Simulation summary

Q: What does r2SCAN give for orthorhombic Sr₂LiNH₂ (space group No. 62)?
A: The E_f is -0.62 eV atom⁻¹.

Q: What does PBEsol give for AlNb₂C MAX phase?
A: The K0 is 184 GPa.
Measurements on AlNb2C (P63/mmc) find a bulk modulus of 165 GPa (sound velocities).